DFT results

single Co adatom on Co(0001) with 25% of the surface-layer atoms replaced by Pt / RPBE (remark: the added element's arrangement is assumed) / nearest-neighbor Co distance at the saddle point of the minimum-barrier hop: 2.20 Å / adatom height at the transition state of the easiest hop, relative to the clean surface's outermost atom: 1.76 Å / Bader charge at the transition state of the lowest-barrier hop: 0.26 e / adatom local spin magnetic moment, magnitude, by Hirshfeld analysis at the saddle of the minimum-barrier hop: 2.24 μB